Simulation summary

| Formula | Symmetry | Case | Method | Remark | Result |
|---|---|---|---|---|---|
| hydrogen interstitial (H_i) in a-In-Ga-Mg-O with In:Ga:Mg = 1:1:1 | - | defect charge -1, H lying 2.46 Å from the closest O and bound to Ga at 1.76 Å and to Mg at 2.08 and 2.17 Å | r2SCAN meta-GGA | a learned potential made the glass; this method's wavenumbers just missed their lab check | highest harmonic vibrational frequency of H 1340 cm-1; Bader atomic charge of H -0.63 e |
| AlN | - | Co(Al) center, N↑ − N↓ equivalent to 3 μB at q = -1 and 2 μB at q = -2 | r2SCAN meta-GGA | this method missed its lab check | ε(-1/-2) − E_v 4.73 eV; E_c − ε(-1/-2) 0.18 eV |
| Ga-Zn-O in the amorphous phase (Ga:Zn at. ratio 1:5) | - | Ga atom (bonded to 4 O; 2.53 Å from the defect) at interstitial H (charge +1; as a hydroxyl; nearest metals Zn at 2.5 Å, Ga at 2.5 Å, Zn at 2.5 Å, Zn at 2.6 Å and Zn at 2.7 Å) | LAK on r2SCAN geometries | such values missed their lab check; a learned potential made the glass | ⁷¹Ga quadrupolar coupling constant C_Q 26.9 MHz |
| 3C-SiC | F-43m | N on C's site next to a vacancy of Si, 3C polytype, charge -1, spin 1, about C3v symmetry, nucleus: N with 3 Si at 1.77 Å, part of the defect, 3.43 Å from the atom with the most spin | PBEsol on HSE06 geometries | - | a_iso(¹⁴N) -0.94 MHz; axial part b of the ¹⁴N hyperfine interaction (A∥ = a_iso + 2b) -0.03 MHz; quadrupolar coupling constant C_Q for nitrogen-14 -2.66 MHz; local spin population from Voronoi analysis 0.006 electrons |
| amorphous InGaZnO4 with 6.9 OH per nm² | - | N atom (in C4H12N2Zr; bonded to 2 C and Zr, and to Ga of the surface) of the adsorbed product of the step O-H* + O-Zr(NMe2)3* → (O)2Zr(NMe2)2* + HNMe2 (earlier: Zr(NMe2)4 binds at O-H and loses NMe2 as HNMe2), coverage 0.86 per nm² | r2SCAN+rVV10 | one small patch, and a learned potential made the glass; the surface is metastable, as it has a lower form; the product may have lower forms | shortest N–C bond length 1.47 angstrom; longest N-C bond distance 1.48 angstrom; d(N–Zr) 2.78 angstrom; N(adsorbate)-Ga(surface) bond distance 1.91 angstrom; height along the surface normal, measured from the adsorbate-free slab's topmost heavy atom 0.1 angstrom |
| alpha-Al₂O₃ | - | Ga(Al)–Y(Al), lowest-energy structure taken separately for each charge | r2SCAN meta-GGA | not checked against measurements | minimum eigenvalue of the elastic dipole tensor P(q = -2), electron chemical potential at the VBM (positive for a defect that expands the host) 29.6 eV; P_2 (principal elastic dipole components ordered P_1 ≤ P_2 ≤ P_3, positive = expansive), q = -2, E_F = E_VBM 57.9 eV; P_1 in the -2 charge state for E_F = E_v (elastic dipole principal values ordered P_1 ≥ P_2 ≥ P_3, positive for dilatation of the crystal) 57.9 eV |
| niobium substituting for a single rhodium atom 0.5 Å beneath the silicon-terminated (011) surface of RhSi in the MnP structure | - | lattice parameters b < a < c | BEEF-vdW on rescaled rev-vdW-DF2 geometries | the same calculation in rev-vdW-DF2 missed its lab check on pure metals | reaction energy ΔE for host + Nb(s) → Nb-substituted host + Rh(s) 1.82 eV; solute segregation energy (zero at the corresponding site 3.3 Å deep, negative where this site is more stable) 0.17 eV |
| clean Si(100)-p(2×2) surface with asymmetric dimers | - | intact adsorbed TiI4, adsorbed at a surface density of 0.85 × 10¹⁴ per cm² | r2SCAN on r2SCAN+rVV10 geometries | at best metastable, as a reacted form is lower | ΔE_vac relative to the adsorbate-free surface 0.04 eV |
| amorphous In-Ga-Zn oxide (In:Ga:Zn = 1:4:1) | - | O atom (bonded to 1 In, 1 Ga and 1 Zn; 2.83 Å from the defect) at an O vacancy holding two H (charge 0; as two H on metals; the missing O was bonded to 3 Ga and 1 Zn; nearest metals Ga at 1.7 Å, Ga at 2.0 Å, Ga at 2.4 Å, Zn at 2.7 Å and Ga at 3.5 Å) | LAK on r2SCAN geometries | such values missed their lab check; a learned potential made the glass | oxygen-17 quadrupolar coupling C_Q 4.77 MHz |
| AlIr | Pm3̄m, no. 221 | hafnium diffusion by exchange with a vacancy, Hf substituting for Ir together with an Ir vacancy as the initial state, whose lowest-energy solute-vacancy complex places Hf on an Al site | optB86b-vdW on r2SCAN geometries | the same calculation in r2SCAN missed its lab check; may not be converged with the cell's size; an upper bound | E_a for diffusion at constant c_v 3.58 eV |
| gaseous GaH2(NMe2) | - | name: (dimethylamido)dihydridogallium | G0W0@ωB97X-D3(BJ)//ωB97X-D3(BJ) | not checked against measurements | binding energy of occupied level 8 counted down from the HOMO, degenerate levels counted once 15.5 eV; binding energy of occupied level 9 counted down from the HOMO, degenerate levels counted once 16.5 eV; binding energy of occupied level 10 counted down from the HOMO, degenerate levels counted once 20.2 eV; binding energy of occupied level 11 counted down from the HOMO, degenerate levels counted once 22.9 eV; binding energy of occupied level 12 counted down from the HOMO, degenerate levels counted once 25.9 eV; binding energy of occupied level 13 counted down from the HOMO, degenerate levels counted once 27.6 eV |
| an O vacancy with added H near the interface of amorphous Al2O3 on amorphous SiO2 | - | 5.2 Å into the amorphous Al2O3 from interface 1 | HSE06 hybrid DFT | one site in one model | total spin magnetization in charge state 0 1 μB; minimum bond length at the H atom (H–Al bond), charge state 0 1.828 angstrom; IAO-based partial atomic charge on H at total charge 0 -0.28 e; maximum Hirshfeld spin moment on a single atom (Al), charge state 0 0.24 μB |
| amorphous In-Ga-Zn oxide (In:Ga:Zn = 3:2:1) | - | O atom (bonded to 2 In and 1 Ga; 3.34 Å from the defect) at an O vacancy holding one H (charge +1; as H on metal; the missing O was bonded to 2 In and 1 Ga; nearest metals Ga at 1.8 Å, In at 2.2 Å, In at 2.3 Å, In at 3.6 Å and Ga at 3.7 Å) | r2SCAN meta-GGA | not checked against measurements; a learned potential made the glass; without the cell's charged background, about 0.2 eV higher per unit of positive charge; with the core hole its sign may differ | initial-state O 1s core-level shift (CLS) from the mean O binding energy in the defect-free film -0.80 eV; initial-state oxygen 1s core-electron binding energy minus that of the same atom without the defect 0.12 eV |
| monoclinic ZrO2 | P21/c | Si on Zr's site next to interstitial O, charge +1, spin 1/2, about C1 symmetry, nucleus: O with 1 O at 1.32 Å and 2 Zr at 2.24 to 2.55 Å, 1.32 Å from the atom with the most spin | r2SCAN on HSE06 geometries | - | oxygen-17 quadrupole coupling constant (QCC) -15.0 MHz; local spin population from Voronoi analysis 0.332 electrons |
| cubic SZn | - | Pt(Zn) center | DD-RSH-CAM | - | nearest-neighbour distance d_NN of Pt (neighbour: S), charge -1 2.29 angstrom; displacement of Pt from the lattice site in charge state -1 0.72 angstrom; nearest-neighbour distance d_NN of Pt (neighbour: S), charge -2 2.24 angstrom; displacement of Pt from the lattice site in charge state -2 1.12 angstrom |
| CH₂CH₂I(ads) on Rh(111) at a preadsorbed hfac coverage of 1.3 nm⁻² | - | 1.57 nm² cell, hfac: hexafluoroacetylacetonate | rev-vdW-DF2 | an adsorbed state may be short-lived | d_min(C–Rh), adsorbate C to surface Rh 2.11 angstrom; d_min(I–Rh), adsorbate I to surface Rh 2.64 angstrom; C–H bond length in the adsorbate 1.10 angstrom; carbon–carbon bond length in the adsorbate 1.49 angstrom; C–I bond length in the adsorbate 2.25 angstrom |